Calculated properties

bare W(110), surface W atom (bonded to 10 W, and to W of the adsorbate; level with the adsorbate-free surface's top heavy atom) beside the adsorbed product of the step WF5* → WF4* + F* (earlier: WF6 dissociates at its bond to F), coverage 0.88 per nm² by r²SCAN on r²SCAN+rVV10 geometries (remark: the product may have lower forms) → Bader charge on W in the ground state 0.06 e, Bader charge on core-ionised W, counting the hole's positive charge -0.58 e